DFT results

Calculations on rhombohedral La₃Ba(10-10) (R-3m) (film thickness 10.8 Å) with AM05 yield a work function of 1.5 eV.

With DFT-r2SCAN, we obtain for cubic GaInLa₂(1 1 0) (Fm-3m) (film thickness 16.2 Å) a work function of 3.0 eV.

Calculations on a thin (010)-oriented layer of Zn₃Au₂Y₃ (with a thickness of about 10 Å, orientation given in the ordered crystal's own axes) with DFT-r2SCAN yield a work function of 3.2 eV.

With DFT-PBEsol, we obtain for tetragonal AlMn₂Si(1 1 0) (P4/mmm) (film thickness 8.1 Å) a work function of 4.8 eV.

Calculations on a (10-10) film of Ca3RhIn3Ge2 (about 13 Å thick (on the ordered crystal's own axes)) with DFT-PBEsol yield a work function of 3.2 eV.

Calculations on the (100) surface of Ta8Pt (I4/mmm) (19.2 Å film) with r2SCAN+SOC yield a work function of 3.9 eV.

With WC, we obtain for hexagonal Ga₆YCa₂(10-10) (P6/mmm) (film thickness 6.3 Å) a work function of 3.9 eV.

Calculations on trigonal MoVC(11-20) (P3m1) (film thickness 4.4 Å) with DFT-r2SCAN yield a work function of 3.9 eV.